First-principles data

formula	space group	functional	CIE 1976 lightness	a* coordinate in CIELAB color space	colour coordinate b*	CIELAB chroma C*
CdHf	P4/nmm	r2SCAN	78	8	-2	8